First-principles data

According to PBE, a (0 1 0)-oriented Au2Na2TeSe surface (Amm2, no. 38) (9.3 Å film) has an electron affinity χ of 3.19 eV.
At the PBE level, a (11-20)-oriented LuRbOS surface (R3m, no. 160) (5.5 Å film) shows a surface energy σ of 0.43 J/m^2.
At the PBE+D3(BJ) level, a two-dimensional (2D) nanosheet of BiSbI6 (R3, no. 146) (2 layers) (remark: doubtful) shows a harmonic average of the effective mass of holes over crystal directions of 2.166 m_e.
Experiment gives Al4SiO8 (mullite, Pbam) a bulk modulus of 167.5 GPa (single crystal, 298 K, derived from single-crystal elastic constants, resonant ultrasound spectroscopy). At the MACE-MPA-0 (machine-learned potential) level, Al4SiO8 (C2/m) shows a bulk modulus of 187 GPa.